r²SCAN predicts that MgNi9Y2 (R3m) (+0.75% biaxial strain parallel to (10-10)) (remark: doubtful) has a cell volume per atom of 13.7 Å^3/atom.
PBEsol predicts that AgCo2In4Ti4 (P2/m) (+2.4% biaxial strain parallel to (001)) has an E_strained − E_unstrained of 10.23 meV/atom and a direction-averaged in-plane stress σ_ip (positive for tension) of 3.880 GPa.
MGGAC predicts that Cd3Zn3S2Se4 (Pm) has a m_h* (harmonic average over directions) of 0.439 m₀.
PBEsol predicts that A15 PdV3 (+0.5% axial strain in the [111] direction) has a DOS within ~0.2 eV of E_F of 1.609 states/eV per atom, an E_strained − E_unstrained of 0.184 meV/atom and a σ (uniaxial, tension positive) of 0.897 GPa.
PET-OMat-S (machine-learned potential) predicts that BaPtTeS6 (P-31m) has a K_0 of 35 GPa.
PBEsol predicts that N2TeZr2 (P-3m1) has an E_f of -1.56 eV atom⁻¹.
rVV10 gives an ultrathin sheet of C3NH5Br a valence band maximum below the vacuum level of 6.65 eV.
PBEsol gives CGe5PbSi4Sn (R3) a reflectance (589 nm) of 47.97 %, an index of refraction n for 589 nm light of 4.780, a k at 589 nm of 1.827, an index of refraction n for 193 nm light of 0.867 and a k at 193 nm of 2.510.
rev-vdW-DF2 predicts that RuBi4Br2 (I4/m) (remark: doubtful: the cell's symmetry or starting geometry may have kept it from a lower structure) has an electron effective mass of 0.52 m₀.
BLYP gives La2Ni3Sb4Zn (P-4m2) (remark: doubtful: it includes the strain energy of another functional's geometry) an E_f of -0.47 eV atom⁻¹.
rVV10 predicts that B2Ge2H12N2 (P21/c) (at 3 GPa) has an electron effective mass of 0.58 m₀.
HSE06 gives Bi2K2LiRb3 (R-3m) a calculated density of 3.734 g/cm3, an average distance from each atom to its closest neighbor of 3.365 Å, a lattice parameter a of 6.242 Å, a lattice parameter c of 30.03 Å and a first-shell ⟨d⟩ at the Bi site of 2.703 Å.
PET-MAD-S 1.6 (machine-learned potential) gives MAX-phase CGaZr2 a modulus of rigidity (Hill average) of 93.58 GPa, a modulus of elasticity (Hill average) of 224.1 GPa, an elastic modulus C11 of 265.4 GPa, an elastic modulus C12 of 68.04 GPa, an elastic modulus C13 of 54.59 GPa and an elastic modulus C33 of 228.9 GPa.
HSE06 gives AsBr2Ca3Cl (P4/mmm) a calculated bandgap energy of 2.59 eV.
PBEsol predicts that Ga12W (Im-3) has a K_0 of 83 GPa.
HSE06+D3(BJ) gives Ba2BiS8Sb3 (Cm) a calculated direct band gap of 1.992 eV.